optB88-vdW on rev-vdW-DF2 geometries predicts that an ordered monolayer of the amine C4H11N (R-NH2 → RNH2*, R = butyl) on clean W(110) (Γ = 4.72 molecules nm⁻², 1/cell) (remark: this kind of calculation missed its lab check; such changes were mostly too negative; noisy by about 0.05 eV) has a work function shift ΔΦ on coating of -2.94 eV. rev-vdW-DF2 gives an ordered monolayer of the thiol C2H6S (R-SH → RS* + H*, R = ethyl, H* on a surface anion) on unmodified HfO2(001) in the monoclinic phase (Γ = 3.79 molecules nm⁻², 1/cell) (remark: this kind of calculation missed its lab check; such changes were mostly too negative) a change in work function after coating, taken as the vacuum-level step with band bending neglected of -1.24 eV.